Task: estimate the r2SCAN-L result for Hf12Ir3Pt (Fm-3) (remark: doubtful: it includes the strain energy of another functional's geometry).
Answer: formation energy -0.44 eV per atom

Task: estimate the rev-vdW-DF2 result for tin monoxide (Pca21).
Answer: mh* (harmonic average over directions) 0.873 m_e

Q: What does PBEsol give for Al substituting for Ga in CaPd2Ga3 (P6/mmm) (1 in 18)?
A: The substitutional energy is -0.18 eV.

Q: What does HSE06 give for IrPt2Ni3Al6 (P4mm) (remark: doubtful: a reported test of magnetic order or of stability may not show what is said of it)?
A: The density of states N(E) averaged over approximately EF ± 0.4 eV is 0.282 states/eV per atom.

Q: What does mBEEF give for neutral antisite sulfur on the hafnium sublattice (SHf) in a sheet of Hf2TiS6 (simulation box of 36 atoms) (remark: doubtful)?
A: The VBM depth below vacuum is 6.86 eV.

Q: What does PBEsol give for Ba2Zn6In (P-3m1)?
A: The formation energy is -0.18 eV per atom.

Task: estimate the GW (G0W0@r2SCAN) result for arsenic incorporated on the selenium sublattice (AsSe) in KGaSe2 (C2/c) (1 of 16 replaced) (remark: doubtful).
Answer: calculated largest energy gap near the Fermi level 1.825 eV

Q: What does r2SCAN+SOC give for a 2D slab of PtTa2Se6?
A: The density of states N(E) averaged over approximately EF ± 0.4 eV is 0.162 states/eV per atom.

Q: What does HSE06 give for Zn2SiF8(010) surface (C2/m) (film 9.7 angstroms in thickness)?
A: The calculated bandgap is 6.02 eV.

Task: estimate the r2SCAN+SOC result for antimony incorporated on the platinum sublattice (SbPt) (site 4 of 4) in ordered PtS0.25Se1.75 (P3m1) (1 of 12 replaced).
Answer: density of states N(E) averaged over approximately EF ± 0.4 eV 0.187 states/eV per atom

Q: What does v2-sregTM give for Ni8Cu (I4/mmm)?
A: The density of states N(E) averaged over approximately EF ± 0.4 eV is 1.283 states/eV per atom, the spin polarisation in the vicinity of the Fermi level is -67.97 % and the largest atomic spin magnetic moment is 0.600 Bohr magnetons.

Task: estimate the HISS result for vacancy-ordered double perovskite potassium hexachlorotitanate(111) surface (Fm-3m) (film 11.2 angstroms in thickness).
Answer: VBM depth below vacuum 8.29 eV

Task: estimate the r2SCAN result for SrRu2Ge2(100) surface (I4/mmm) (film 4.3 angstroms in thickness).
Answer: density of states N(E) averaged over approximately EF ± 0.2 eV 0.941 states/eV per atom

Q: What does HISS give for lithium zinc germanate(010) surface (Pmn21) (film 11.0 angstroms in thickness)?
A: The conduction band minimum below the vacuum level is 1.94 eV.

Q: What does PBEsol give for ZrMoWO8 (Cc)?
A: The mh* (harmonic average over directions) is 2.622 m_e, the median of the optical transition energies is 6.439 eV and the mixing enthalpy with respect to C2/c ZrMo2O8 and C2/c ZrW2O8 is 4.011 meV atom⁻¹.

Task: estimate the HSE06+D3 result for a 2D slab of La2PbI2 (R-3m) (N = 2 layers).
Answer: VBM depth below vacuum 4.60 eV

Q: What does PBEsol give for W2MoGe3Si3(110) surface (I4mm) (film 4.6 angstroms in thickness)?
A: The workfunction is 4.57 eV.

Task: estimate the OFR2 result for FeCoPd2P2 (P-4m2).
Answer: calculated bandgap 0.00 eV

Task: estimate the MACE-MPA-0 (machine-learned potential) result for Pd4Cd5 (I4/mmm).
Answer: cell volume per atom 18.1 Å³ per atom

Task: estimate the PBEsol result for the (010) surface of Ti2NbC (C2/m) (10.6 Å film).
Answer: workfunction 3.37 eV

Q: What does PBEsol give for a neutral Y-on-In antisite in Y3Pd2In3 (P31m) (24-atom cell, from the pure elements)?
A: The defect formation energy is 0.81 eV.

Task: estimate the HSE06 result for Hf6PtSe2 (P-62m).
Answer: calculated bandgap 0.00 eV

Q: What does HSE06 give for IrCu(101) surface (P4/nmm) (film 10.1 angstroms in thickness)?
A: The density of states N(E) averaged over approximately EF ± 0.2 eV is 0.569 states/eV per atom.

Q: What does HSE06 give for CsSrTeF (P4/nmm)?
A: The conduction-band effective mass is 0.92 m_e.